Calculations on a neutral Sn atom on Si's site in clean Si(001)-2×1, with its top layer of As (2.36 nm² cell) with RPBE//r2SCAN+rVV10 (remark: r2SCAN+rVV10 missed its lab check) yield a segregation energy from the ninth atomic layer to the second atomic layer (negative if favourable) of -0.51 eV, a segregation energy from the ninth atomic layer to the third atomic layer (between the dimer rows) (negative if favourable) of -0.38 eV, a segregation energy from the ninth atomic layer to the fourth atomic layer (between the dimer rows) (negative if favourable) of -0.27 eV, a segregation energy from the ninth atomic layer to the fourth atomic layer (under a dimer row) (negative if favourable) of 0.20 eV and a segregation energy from the ninth atomic layer to the sixth atomic layer (negative if favourable) of -0.02 eV.
With ωB97M-V/SMD//B3LYP-D4, we obtain for the aqueous cleavage of the Si-Si bond of SiF2-Si on an edge of a ten-atom cage cut from silicon and capped with H, as on a (100) face (a cluster model of silicon) by water (helped by H3PO4) (3 further explicit waters, etchant at 1 mol/L, associative path) (remark: this method missed its lab check; the change with temperature is unreliable) a Gibbs energy barrier at 80 °C (largest rise from the reactants or any minimum reached first) of 90.7 kJ/mol, a log10 of the Eyring rate per bond in s⁻¹ (80 °C, 1 mol/L of etchant) of -0.5, a Gibbs energy barrier at 160 °C (largest rise from the reactants or any minimum reached first) of 108.3 kJ/mol and a log10 of the Eyring rate per bond in s⁻¹ (160 °C, 1 mol/L of etchant) of -0.1.
Calculations on the reaction O-H* + Si2Cl6 → O-Si(SiCl3)Cl2* + HCl (first ligand exchange; SiCl3 = trichlorosilyl) on anatase TiO2(001) surface hydroxylated with 4.7 singly coordinated (terminal) OH per nm² (surface cell area 1.28 nm²) with r2SCAN+rVV10 (remark: a more strongly bound state lies off this path) yield a zero-point correction to the adsorption energy before reaction of 0.00 eV.
Calculations on In diffusion along the Σ7 (21-30)[0001] symmetric tilt grain boundary in hcp Ru with DFT (r2SCAN) (remark: this method missed its lab check; may depend on the cell's width) yield a migration barrier of the pair of substitutional In and a vacancy on Ru sites (along [4-510]) of 3.59 eV and a migration barrier of the In interstitial or interstitialcy (along [4-510]) of 4.10 eV.
Calculations on gaseous Cu(acac)(py) (name: (acetylacetonato)(pyridine)copper) with G0W0@ωB97X-D3(BJ)//ωB97X-D3(BJ) (remark: not checked against measurements) yield a binding energy of occupied level 19 (counted from the highest, with levels of like energy grouped) of 15.3 eV, a binding energy of occupied level 20 (counted from the highest, with levels of like energy grouped) of 15.6 eV, a binding energy of occupied level 21 (counted from the highest, with levels of like energy grouped) of 16.7 eV, a binding energy of occupied level 22 (counted from the highest, with levels of like energy grouped) of 16.7 eV, a binding energy of occupied level 23 (counted from the highest, with levels of like energy grouped) of 16.9 eV and a binding energy of occupied level 24 (counted from the highest, with levels of like energy grouped) of 18.4 eV.
With ωB97X-D3(BJ), we obtain for the protonolysis reaction SiF3OH(g) + H2O(g) → SiF2(OH)2(g) + HF(g) a Si-F distance (reacting bond in the first reactant) of 1.58 Å, a Si-F Mayer bond order (reacting bond in the first reactant) of 1.17, a Hirshfeld charge on the Si in the first reactant of 0.65 e, a H-O distance (reacting bond in the second reactant) of 0.96 Å and a H-O Mayer bond order (reacting bond in the second reactant) of 1.00.
Calculations on an M-phase (P21/c) ZrO2 (001) film with 6 layers of metal ions and vacuum on both sides (2 × 1 lateral supercell, no passivation, Be_Zr ×1 and V_O ×1 per 54 Å² cell, dopants in the outermost cation plane) with r2SCAN+rVV10 (remark: not checked against measurements; the k-mesh can miss a band edge) yield an ionisation energy (face near the dopants) of 7.74 eV, an ionisation energy (far face) of 8.03 eV, an electron affinity (face near the dopants) of 3.53 eV, an electron affinity (far face) of 3.82 eV and a computed band gap (counting any surface states) of 4.21 eV.
With r2SCAN+rVV10//rev-vdW-DF2, we obtain for the decomposition of CHNH* to CH* + NH* on Al(CH3)-covered Al/Ni-terminated NiAl(110) at 5.3 Al(CH3)/nm² (0.94 nm² surface supercell) (remark: not checked against measurements; an adsorbed state may be short-lived) a reaction energy (each species adsorbed separately) of -0.03 eV.